LaMg3 in Fm-3m, r2SCAN structure; r2SCAN + Boltzmann transport with a constant mean free path (remark: this method missed its lab check); ordinary weak-field Hall coefficient at 295 K (negative if electron-like) -2.01 ×10⁻¹⁰ m³/C
MgPt5As in P4/mmm, r2SCAN structure; HSE06 + Boltzmann transport with a constant relaxation time (remark: the same calculation in r2SCAN missed its lab check on Hall coefficients for a constant mean free path); ordinary weak-field Hall coefficient at 295 K (negative if electron-like) (field along a) 3.74 ×10⁻¹⁰ m³/C; ordinary weak-field Hall coefficient at 295 K (negative if electron-like) (field along c) 1.84 ×10⁻¹⁰ m³/C; ordinary weak-field Hall coefficient at 295 K (negative if electron-like) (averaged over directions) 3.10 ×10⁻¹⁰ m³/C
Sc3RhC4 in C2/m, r2SCAN structure, axes c < a < b; PBEsol + Boltzmann transport with a constant relaxation time (remark: the same calculation in r2SCAN missed its lab check on Hall coefficients for a constant mean free path; so anisotropic that a polycrystal's value can lie far from the mean); ordinary weak-field Hall coefficient at 295 K (negative if electron-like) (averaged over directions) 12.1 ×10⁻¹⁰ m³/C
LaNi2Al3 in Cmcm, orthorhombic, r2SCAN structure, axes c < b < a; PBEsol + Boltzmann transport with a constant relaxation time (remark: the same calculation in r2SCAN missed its lab check on Hall coefficients for a constant mean free path; the mean Hall coefficient's sign depends on the scattering that is assumed); ordinary weak-field Hall coefficient at 295 K (negative if electron-like) (field along a) 4.29 ×10⁻¹⁰ m³/C; ordinary weak-field Hall coefficient at 295 K (negative if electron-like) (field along b) 3.80 ×10⁻¹⁰ m³/C; ordinary weak-field Hall coefficient at 295 K (negative if electron-like) (field along c) -5.05 ×10⁻¹⁰ m³/C; ordinary weak-field Hall coefficient at 295 K (negative if electron-like) (averaged over directions) 1.01 ×10⁻¹⁰ m³/C